{"compound": "CoNiTe₂O₂", "space_group": "No. 99", "method": "DFT (PBEsol)", "near-Fermi-level density of states (DOS, window half-width ≈ 0.4 eV) [states/eV per atom]": 0.720, "spin polarization near the Fermi level [%]": 1.26, "maximum zone-centre vibrational frequency of the computational cell [cm⁻¹]": 587.0, "highest spin magnetic moment among all atomic sites [μ_B]": 0.435}
{"compound": "WPdPt", "space_group": "No. 63", "system": "+3.6% equibiaxial strain in (100)", "method": "hybrid DFT (HSE06)", "remark": "without LO-TO splitting", "highest phonon wavenumber at q = 0 (without LO–TO splitting) [cm⁻¹]": 198}
{"compound": "CsKLi2Te2", "space_group": "P-3m1", "method": "PET-OMAD-S+D3(BJ) (machine-learned potential)", "bulk modulus B [GPa]": 22}
{"compound": "double perovskite Cs₂AgScBr₆", "method": "DFT (PBEsol)", "calculated VBM–CBM gap [eV]": 2.73}
{"compound": "K₂MgZnF₆", "space_group": "No. 225", "method": "HSE06+BSE", "binding energy Eb of the lowest-energy direct exciton [eV]": 2.146, "n_BSE(589 nm)": 1.496}
{"compound": "Hg₃NI₃", "space_group": "No. 6", "method": "SOGGA", "average volume per atom [Å^3/atom]": 29.8}
{"compound": "C15 NbCo2", "space_group": "Fd-3m", "system": "+1% biaxial strain in the (001) plane", "method": "DFT (r2SCAN)", "remark": "without LO-TO splitting", "highest phonon wavenumber at q = 0 (without LO–TO splitting) [cm⁻¹]": 350}
{"compound": "RuCoAl", "space_group": "No. 63", "system": "+1.6% equibiaxial strain in (001)", "method": "DFT (r2SCAN)", "calculated VBM–CBM gap [eV]": 0.00}
{"compound": "TaNb₅Co₂", "space_group": "No. 139", "method": "DFT (PBEsol)", "bulk modulus B [GPa]": 203}
{"compound": "Si₂SeS₃", "space_group": "No. 5", "method": "PET-OMAD-S (machine-learned potential)", "shear modulus (VRH average) [GPa]": 18.53, "polycrystalline Young's modulus (Hill) [GPa]": 45.05, "maximum zone-centre vibrational frequency of the computational cell [cm⁻¹]": 530.0, "mixing energy relative to SiS₂ and SiSe₂ in the I4̄2d structure [meV atom⁻¹]": 5.122, "νH": 0.216, "vL (polycrystal) [km s⁻¹]": 4.263}
{"compound": "Zr₃B₄", "space_group": "No. 71", "system": "with the lattice vectors of Ti₃B₄", "method": "DFT (PBEsol)", "ρ(300 K) [μΩ·cm]": 11.0}
{"compound": "In₂Al₅As₅P₂", "space_group": "No. 160", "method": "DFT (r2SCAN)", "ρ_calc [g/cc]": 4.016, "mean nearest-neighbour distance [angstrom]": 2.464, "unit cell dimension a [angstrom]": 4.053, "lattice constant c [angstrom]": 69.84, "⟨d⟩ from the P site to its 4 NNs [angstrom]": 2.472}
{"compound": "CsLaS₂", "space_group": "No. 166", "system": "with the lattice vectors of CsErS₂", "method": "DFT (r2SCAN)", "wavenumber of the lowest-lying optical phonon at the Brillouin zone centre (negative if imaginary) [cm⁻¹]": 70.07}
{"compound": "In₃NSb₂", "space_group": "No. 119", "method": "HSEsol", "remark": "without LO-TO splitting", "highest phonon wavenumber at q = 0 (without LO–TO splitting) [cm⁻¹]": 349}
{"compound": "ReAg₈", "space_group": "No. 139", "method": "HSEsol", "magnetic moment [μB/atom]": 0.37}
{"compound": "ScZr2N2", "space_group": "Immm", "method": "DFT (PBEsol)", "remark": "without LO-TO splitting", "highest phonon wavenumber at q = 0 (without LO–TO splitting) [cm⁻¹]": 533}
{"compound": "K2NiF4-type C2S", "system": "+3% biaxial (100) strain at constant perpendicular cell length", "method": "DFT (r2SCAN)", "strain energy per atom [meV atom⁻¹]": 21.32, "mean in-plane stress (negative in compression) [GPa]": 10.29}
{"compound": "Ba₂SrZr₃O₉", "space_group": "No. 156", "system": "with the lattice vectors of Ba₂SrTi₃O₉", "method": "DSH", "calculated lowest direct bandgap [eV]": 6.501}
{"compound": "lithium stannate", "space_group": "No. 36", "method": "mTASK", "hole effective mass (harmonic mean over directions) [m_0]": 1.965}
{"compound": "Y₄MgAg", "space_group": "No. 123", "method": "hybrid DFT (HSE06)", "near-Fermi-level density of states (DOS, window half-width ≈ 0.2 eV) [states/eV per atom]": 1.198}
{"compound": "KRb₂Cu₃P₂", "space_group": "No. 166", "method": "DFT (r2SCAN)", "formation energy per atom [eV atom⁻¹]": -0.37}
{"compound": "AgNi₂AlO₄", "space_group": "No. 121", "method": "DFT (r2SCAN)", "highest spin magnetic moment among all atomic sites [μ_B]": 1.589}
{"compound": "RbCu₃O₂", "space_group": "No. 164", "method": "DFT (PBEsol)", "remark": "without LO-TO splitting", "highest phonon wavenumber at q = 0 (without LO–TO splitting) [cm⁻¹]": 630}
{"compound": "Rh2InSn", "space_group": "P4/mmm", "method": "LAK", "average volume per atom [Å^3/atom]": 17.6}